{"compound": "ordered NaCl₀.₇₅Br₀.₂₅", "space_group": "Pm3̄m, No. 221", "method": "AM05", "formation energy from the elements [eV atom⁻¹]": -1.71}